We ran DFT-PBEsol on C substituting for O in SrRu2O6 (P-31m) (16.7% C) (remark: doubtful: the cells may be in different spin or electronic states, so their differences needn't come from the stated change) and found that its theoretical energy separation between the highest filled and lowest empty states is 0.000 eV.
When Ge_Te in coloradoite (mercury(II) telluride) (sublattice concentration 1/27) is calculated with B1WC (remark: doubtful), the theoretical energy separation between the highest filled and lowest empty states is 0.143 eV and the total magnetization of the cell is 2 μB.
When neutral V_Te (site 2 of 4) in trigonal GST427 (52-atom supercell) is calculated with TASK, the theoretical energy separation between the highest filled and lowest empty states is 0.000 eV.
When N_O in trigonal strontium zincate (P3121, #152) (sublattice concentration 1/18) is calculated with DD-RSH-CAM, the theoretical energy separation between the highest filled and lowest empty states is 4.092 eV, the total magnetization of the cell is 1 μB and the largest on-site spin moment is 0.701 μB.
When a neutral Ba vacancy in Ba2LuBiO6 (C2/m) (30-atom cell) is calculated with DD-r2SCANH, the theoretical energy separation between the highest filled and lowest empty states is 0.000 eV, the total magnetization of the cell is 2 μB and the largest on-site spin moment is 0.186 μB.
When neutral V_As (site 4 of 7) in monoclinic In4GaAl2As7 (Cm, #8) (42-atom supercell) is calculated with DFT-PBEsol, the theoretical energy separation between the highest filled and lowest empty states is 0.000 eV.
When Ga2Al2N3P (Cmm2) is calculated with DFT-PBEsol, the theoretical energy separation between the highest filled and lowest empty states is 0.177 eV.
We ran HISS on neutral V_In in monoclinic ScInGaN3 (Cc, #9) (36-atom supercell) and found that its theoretical energy separation between the highest filled and lowest empty states is 2.021 eV, its total magnetization of the cell is 3 μB and its largest on-site spin moment is 0.700 μB.
We ran rVV10 on neutral O_i in trigonal Hf3Zr2S6Se4 (P3m1, #156) (45-atom supercell) and found that its theoretical energy separation between the highest filled and lowest empty states is 0.147 eV.
We ran DFT-HSE06 on C_N (site 2 of 3) in monoclinic In4N3P (Pm, #6) (sublattice concentration 1/12) and found that its theoretical energy separation between the highest filled and lowest empty states is 0.000 eV.
When Cl_S (next to 4 Cd) in trigonal CdZnSSe (P3m1, #156) (25% Cl-doped) is calculated with DFT-HSE06 (remark: doubtful: the moment doesn't fit the electron count, so bands are partly filled on this k-mesh), the theoretical energy separation between the highest filled and lowest empty states is 0.000 eV, the total magnetization of the cell is 0.556 μB and the largest on-site spin moment is 0.133 μB.
When In substituting for Ge in Sn2GeSi2 (C2/m) (1 in 6) is calculated with r2SCAN+rVV10, the theoretical energy separation between the highest filled and lowest empty states is 0.000 eV.
We ran DFT-PBEsol on Sc_Ca (site 3 of 3) in monoclinic Ca5Ga2N4 (P21/c, #14) (sublattice concentration 1/20) (remark: doubtful: the moment doesn't fit the electron count, so bands are partly filled on this k-mesh) and found that its theoretical energy separation between the highest filled and lowest empty states is 0.000 eV.
When Pb_Te (3-fold site) in rhombohedral arsenic(III) telluride (sublattice concentration 1/21) is calculated with DFT (LDA), the theoretical energy separation between the highest filled and lowest empty states is 0.000 eV.
When Na_Mg in α-dimagnesium tricarbide (sublattice concentration 1/16) is calculated with DD-r2SCANH, the theoretical energy separation between the highest filled and lowest empty states is 0.000 eV.
When monoclinic CdHgSeTe (Cm, #8) is calculated with DFT (LDA), the theoretical energy separation between the highest filled and lowest empty states is 0.000 eV.